[GGA-PBEsol] Mo3W4Ta in Pmmm, Re dopant on a Mo site (site 1 of 2), substituted fraction x = 1/12: density of states within about 0.4 eV of the Fermi level = 0.472 states/eV per atom
[HSE] Mg4CsP2As in P4/mmm, Si dopant on an As site, substituted fraction x = 1/4 (remark: doubtful: it includes the strain energy of another functional's geometry): substitution energy = 2.75 eV
[GGA-PBEsol] PdGeS3, In substituting for Pd in a sheet, 1 in 4 (remark: doubtful: a reported test of magnetic order or of stability may not show what is said of it): substitution energy = -0.45 eV
[r²SCAN+rVV10] ordered LaTa0.5Nb0.5O4 in P2, Lu dopant on a La site (site 1 of 2), substituted fraction x = 1/4 (remark: doubtful: it includes the strain energy of another functional's geometry): substitution energy = 0.34 eV